Calculations on the O–O complex (O_N–O_N) in beta-silicon nitride in P63/m, No. 176 (charge 0, C1 symmetry, atom: the defect's O with the longer distance to its nearest Si, with 2 Si as neighbours) with r²SCAN (remark: the structure may be metastable in r2SCAN) yield a maximum eigenvalue of the atom's 3×3 on-site Hessian block (all other atoms frozen) of 50.2 eV/Å², an intermediate principal value of the onsite force-constant tensor Φ_ii (all other atoms clamped) of 14.7 eV/Å² and a self-force constant along the softest principal axis with the rest of the lattice frozen of 5.57 eV/Å².
With HSE06 on r2SCAN geometries, we obtain for an O atom (bonded to 3 In and 1 Zn; 3.53 Å from the defect) at interstitial H (charge -1; as a hydroxyl; nearest metals In at 2.5 Å, In at 2.8 Å, In at 2.8 Å, In at 3.1 Å and In at 3.4 Å) in a-InZnO (In:Zn = 2:1) (remark: such values missed their lab check; a learned potential made the glass; metals trap two of the electrons, and in HSE06 such forms are almost never as stable as charge +1; includes a lasting rearrangement of the glass; the sign means little, as η is near 1) an oxygen-17 quadrupolar coupling C_Q of 1.64 MHz.